| formula | system | theory | remark | energy of the pair of substitutional Ru and a vacancy on Ir sites above the most stable state of Ru there [eV] |
|---|---|---|---|---|
| Ru diffusing along the Ir(111)/TiN(111) CSL interface (Ti termination) | matched at 16:13 surface cells, rotated by 13.9°, TiN strained by 0.8% and 0.8% | GGA-PBEsol | the same calculation in r2SCAN missed its lab check; an idealized interface; metastable, as the host can rebuild around the defect | 1.47 |